We ran rev-vdW-DF2 on the band of the Al-O stretch of O bonded to Al, Ga and In (mixed with the In-O stretch of O bonded to Al, Ga and In; one mode per cell) at the reacting site before the step O-AlMe(OiPr)* + H2O → O-Al(OH)(OiPr)* + CH4 (earlier: AlMe2(OiPr) monomer binds at O-H and loses Me as CH4) on OH-terminated amorphous InGaZnO4 (6.9 OH nm⁻²) (slab model with a cell area of 1.2 nm²) (remark: not checked against measurements; one small patch, and a learned potential made the glass) and found that its out-of-plane IR intensity per cell is 16 km/mol.